1. 3C-silicon carbide, C-site Pb (PbC), neutral, 1e20 defects/cm³: PBEsol (partly with r²SCAN force constants) + T-matrix and Boltzmann transport (remark: the same calculation in r2SCAN missed its lab check) κ_ph at T = 200 K 165 W/m·K, κ_ph at T = 400 K 121 W/m·K, κ_ph at T = 600 K 94.6 W/m·K